First-principles data

Crystal & Symmetry & Theory & Magnetic moment per atom [μ_B/atom] \\
\hline
orthorhombic potassium metazirconate & Cmc21, no. 36 & r2SCAN meta-GGA & 0.00 \\